DFT results

- gallium arsenide, substitutional vanadium impurity at the gallium site, lowest-energy configuration for each charge state: r2SCAN meta-GGA isotropic principal value of the elastic dipole (positive if it expands the crystal) (charge 0) 0.8 eV